First-principles data

[HSE06] monoclinic BaC4O4 (barium squarate) (C2/m): computed smallest direct band-gap energy Eg,dir = 3.83 eV
[HSE06] Cd3SiO5 (P-43m): computed smallest direct band-gap energy Eg,dir = 2.62 eV, mass per unit volume = 6.34 g/cm^3, decomposition energy (negative if stable) = 96 meV/atom
[HSE06] orthorhombic PNF2 (Cmc21): computed smallest direct band-gap energy Eg,dir = 7.62 eV
[HSE06] rhombohedral GaAlTe2 (R3m): computed smallest direct band-gap energy Eg,dir = 1.94 eV